thermal ALD of Mo on Mo(110) from MoCp2Cl2, then chd, doses: 10 Pa for 2 s then 100 Pa for 10 s, with 5 s purges, chd: 1,3-cyclohexadiene / a mean-field microkinetic model on optB88-vdW//rev-vdW-DF2 (worse than guessing on published processes) (remark: this model missed its lab check; the precursor already loosens a ligand as it lands; the model has no sink for the precursor's carbon, so any that stays limits growth; no growth of Mo, with solid C favoured; that may be false, as this functional puts deposition too far uphill) / net Mo growth per cycle (100 °C) 0.00 atoms/nm² / net Mo growth per cycle (200 °C) 0.00 atoms/nm² / net Mo growth per cycle (300 °C) 0.00 atoms/nm² / net Mo growth per cycle (400 °C) 0.00 atoms/nm²
gaseous CuCl2, name: copper dichloride / binary-encounter-Bethe (BEB) theory on Hartree-Fock orbitals with an ωB97M-V threshold (remark: not checked against measurements) / electron-impact ionization rate coefficient (Maxwellian electrons, kT = 2 eV) 1.4e-16 m³/s / electron-impact ionization rate coefficient (Maxwellian electrons, kT = 3 eV) 1.4e-15 m³/s